DFT results

1. SnSi₃CGe₃ [Pmm2], Bi(Sn), 1 in 4: DFT-r2SCAN a 3.822 Å, cell parameter along the b axis 7.706 Å, lattice constant c 5.312 Å, ⟨dNN⟩ (dopant site, 4-fold coordination) 2.654 Å, per-atom volume change ΔV/V0 1.045 %
2. LiCu3 [I4/mmm]: DFT-r2SCAN a 3.587 Å, lattice constant c 7.215 Å